Simulation summary

compound; symmetry; system; measured; theory; remark; mean electron effective mass [m_e]
tungsten trioxide; P1, no. 1; (001) plane strained biaxially by -2.25%; unstrained WO3 (P21/c): electron mass = 0.9 m_e (298 K, approximate value); BLYP; doubtful; 2.44
CdCaF4; R-3m, no. 166; -; -; DFT (LDA); -; 0.54
AlGaNP; P3m1, no. 156; -; -; LAK; doubtful: the gap is so narrow that the bands may be inverted; 0.22
GaB3N3P; Pmm2; -; -; PBE+D3(BJ); -; 0.55
SnMg2SiSb4; I-4, no. 82; -; -; DFT-PBEsol; doubtful; 0.32
moschelite (mercurous iodide); I4/mmm, no. 139; -; -; r2SCAN+D3(BJ); -; 0.21
ordered Zr0.25Ti0.75O2; Cm, no. 8; (100) plane strained biaxially by -3%; -; revPBE; -; 1.71
ordered Sc0.5In0.5N; R-3m, no. 166; [1-100] axis strained uniaxially by +4.5%; -; revPBE; -; 0.21
Zn3Pb3S5Se; P3m1, no. 156; -; -; DFT (LDA); -; 1.13
LiLaTi2O6; Pmm2; -; -; PBE+U; doubtful; 0.89
TiBi2MgO6; R3, no. 146; (0001) plane strained biaxially by -1.6%; -; DFT (LDA); -; 0.88
CsLiO; Cmcm; -; -; PBE+U+D3; -; 0.44